Crystal & Symmetry & Functional & Result \\
\hline
Ba3(O2)4 & P21/m & DFT-r2SCAN & mean surface energy of the equilibrium shape 0.24 J/m²; share of the equilibrium shape on its main form of face 61 %; flatness of the equilibrium shape 3.04; elongation of the equilibrium shape 1.09; sphericity of the equilibrium shape 0.69; formation energy of a 5 nm particle -1.629 eV per atom \\
Mo13As2 & I4/mmm & DFT-r2SCAN & mean surface energy of the equilibrium shape 0.48 J/m²; share of the equilibrium shape on its main form of face 86 %; flatness of the equilibrium shape 12.43; elongation of the equilibrium shape 1 \\